Calculated properties

- orthorhombic gallium aluminum arsenide GaAl3As4 (Pmm2): r2SCAN+D4 mean electronic relative permittivity 8.858, long-wavelength refractive index (mean over directions) 2.976; vs observed: Al0.75Ga0.25As (alloy, F-43m): refractive index = 3.08 (film, at 1310 nm, m-line grating coupling)
- monoclinic cesium rubidium palladium telluride Cs3RbPd2Te4 (C2): DFT-PBEsol (remark: doubtful) mean electronic relative permittivity 7.534, long-wavelength refractive index (mean over directions) 2.745
- SrSc2S2Se2 (Cccm): DFT-r2SCAN mean electronic relative permittivity 5.257, long-wavelength refractive index (mean over directions) 2.293
- rhombohedral Cu3 Se3 Ta1 Te1 (R3m): DFT-r2SCAN mean electronic relative permittivity 7.044, long-wavelength refractive index (mean over directions) 2.654
- triclinic Ag1 Al1 Br1 Cl3 (P1): r2SCAN+D3(BJ)-ATM mean electronic relative permittivity 2.739, long-wavelength refractive index (mean over directions) 1.655
- orthorhombic Ba6 O3 Se5 Zr1 (Fmm2): r2SCAN+D3(BJ)-ATM mean electronic relative permittivity 4.696, long-wavelength refractive index (mean over directions) 2.167
- FrInO2 (I-42d), -1% uniaxial strain along [100]: r2SCAN+D3(BJ)-ATM mean electronic relative permittivity 3.717, long-wavelength refractive index (mean over directions) 1.928
- monoclinic Cd1 Mg3 S2 Te3 Zn1 (Cm), -2.4% biaxial strain in the (001) plane: DFT-PBEsol (remark: doubtful) mean electronic relative permittivity 6.244, long-wavelength refractive index (mean over directions) 2.499
- trigonal cesium strontium thallium iodide CsSrTlI6 (P312), on the lattice of CsSrInI6: DFT-r2SCAN (remark: doubtful) mean electronic relative permittivity 3.578, long-wavelength refractive index (mean over directions) 1.892
- LiHIBr (Cm): DFT-PBEsol mean electronic relative permittivity 3.440, long-wavelength refractive index (mean over directions) 1.855
- Al2SSe2 (I41md): DFT-r2SCAN mean electronic relative permittivity 4.296, long-wavelength refractive index (mean over directions) 2.073, birefringence (extraordinary less ordinary index) -0.025
- hexagonal C1 Cu1 N1 Se1 (P63mc): DFT-PBEsol mean electronic relative permittivity 5.007, long-wavelength refractive index (mean over directions) 2.238, birefringence (extraordinary less ordinary index) 0.451